Calculated properties

tetragonal Ba₃Ga₂O₆ [I4/mmm] was studied in LDA, where its CBM effective mass equals 0.33 m_0.
Within LDA, monoclinic Zn₃SeS₂ [Cc] is found to have an average volume per atom of 19.7 Å^3/atom.